Calculated properties

We ran PBEsol on WMo2C3 (space group R32, #155) (remark: doubtful: it includes the strain energy of another functional's geometry) and found that its ΔE_mix vs. P-6m2 WC and P-6m2 MoC is -0.611 meV/atom.